Simulation summary

r2SCAN run on monoclinic Co3Li2O6 [C2/m] finished: calculated density = 4.99 g/cc, decomposition energy ΔEd (compound minus competing phases) = 16 meV per atom, atomization energy per atom = 4.71 eV atom⁻¹, total DOS at the Fermi energy = 0.22 per eV per atom
r2SCAN+U run on triclinic Hf3Fe4LuO12 [P1] finished: calculated density = 8.22 g/cc, decomposition energy ΔEd (compound minus competing phases) = 71 meV per atom
r2SCAN run on cubic Al4Li [F-43m] finished: calculated density = 1.75 g/cc, decomposition energy ΔEd (compound minus competing phases) = 295 meV per atom, atomization energy per atom = 2.97 eV atom⁻¹, total DOS at the Fermi energy = 0.45 per eV per atom
r2SCAN run on rhombohedral PbRh3KS2 [R-3m] finished: calculated density = 6.45 g/cc, decomposition energy ΔEd (compound minus competing phases) = 139 meV per atom, atomization energy per atom = 4.15 eV atom⁻¹, total DOS at the Fermi energy = 0.62 per eV per atom